Simulation summary

crystal	symmetry	system	theory	remark	result
MgIr₆Al₅	Immm	-	r2SCAN	-	bulk modulus 237 GPa
(114)-oriented Cr₃Pt₁₂Al surface	P4/mmm	-	r2SCAN	-	adsorption energy of H by r2SCAN -0.71 eV; adsorption energy of OOH by r2SCAN 3.275 eV; adsorption energy of H less that of OOH by r2SCAN -3.99 eV
In₃AsSe₃	Cm	-	HSEsol	-	calculated band gap 0.84 eV
CoSc₇W₁₂O₄₈	P1	-	r2SCAN	-	density 4.59 g/cm³; energy above competing phases 17 meV/atom; cohesive energy 6.58 eV/atom
Sr₃Ni₂In₃	C2/m	-	r2SCAN	-	shear modulus 20 GPa; Young's modulus 52 GPa
beta-Cu₂V₂O₇	-	-	r2SCAN	-	shear modulus 30 GPa; Young's modulus 81 GPa
Ag₂CuPS₄	I4̄	-	r²SCANh	-	calculated least direct gap 2.37 eV; calculated band gap with spin-orbit coupling 2.22 eV; density 4.56 g/cm³; energy above competing phases 8 meV/atom
higher manganese silicide Mn₄Si₇	-	interstitial Cl atom	r2SCAN	-	volume that one added Cl atom takes up 25.2 Å³; change of the cell's net moment with one Cl atom added 1 μB
Ba₃BiAs₄	Immm	-	r²SCAN+rVV10	-	energy of formation -1.01 eV/atom
Pm₆CuS₅	C2/m	neutral S vacancy, S-rich	r2SCAN	-	defect formation energy 5.04 eV
Sc₂S	P4/nmm	-	r2SCAN	-	elongation of the equilibrium shape 1; flatness of the equilibrium shape 1.56; share of the equilibrium shape on its main form of face 53 %; mean surface energy of the equilibrium shape 0.764 J/m²; formation energy of a 5 nm particle -1.247 eV per atom; sphericity of the equilibrium shape 0.80
YAgBi2	P4/nmm	(102) surface	r²SCAN+rVV10	-	surface energy 0.81 J/m2
Sc₃V₂Si₃	P6₃/mcm	-	r2SCAN	-	volume 16.6 Å³/atom
rock-salt CaS	Fm3̄m	-	the study of doping limits (r²SCAN+rVV10, against HSE06's band edges)	-	n-type doping limit below the conduction-band bottom -1.44 eV; p-type doping limit above the valence-band top -0.57 eV; lower doping limit -1.44 eV
HoY3Fe4Ge8O28	P1	interstitial Zn	r²SCAN+U	4f moments left out	voltage for one added Zn atom -0.27 V; volume that one added Zn atom takes up 27.9 Å³; change of the cell's net moment with one Zn atom added 2 μB
stannite Cu2CdSnS4	I-42m	(001) surface, slab: large	the study of adsorption in HSE06 (starting from r²SCAN's structures)	-	adsorption energy of S by HSE06 1.34 eV